First-principles data

Calculations on the Ti-Nb-V-Zn compound Ti6Nb2VZn3 (#65) (ε_biax = -2.4% in the (001) plane) with DFT (PBEsol) yield a wavenumber of the lowest-lying optical phonon at the Brillouin zone centre (negative if imaginary) of 49.32 cm-1.
Calculations on CuAu-ordered GaInSb2 with r2SCAN meta-GGA yield a wavenumber of the lowest-lying optical phonon at the Brillouin zone centre (negative if imaginary) of 48.17 cm-1, a direction-averaged lattice contribution to the thermal conductivity at 300 K of 15.25 W/(m·K), a lattice thermal conductivity perpendicular to the c axis at 300 K of 15.68 W/(m·K), a c-axis κ_lat at 300 K of 14.40 W/(m·K) and a mean phonon thermal conductivity κph at 300 K, excluding phonon-isotope scattering of 15.42 W/(m·K). Experiment gives Ga0.5In0.5Sb (alloy, F-43m) a thermal conductivity of 0.053 W/(cm K) (polycrystal, 300 K).
With MACE-MPA-0 (machine-learned potential), we obtain for Cd2Sc2O5 (cadmium scandium oxide) (#160) a wavenumber of the lowest-lying optical phonon at the Brillouin zone centre (negative if imaginary) of 38.82 cm-1.
Calculations on the V-Zn compound VZn7 (#225) with PET-OMat-S (machine-learned potential) yield a wavenumber of the lowest-lying optical phonon at the Brillouin zone centre (negative if imaginary) of 20.62 cm-1.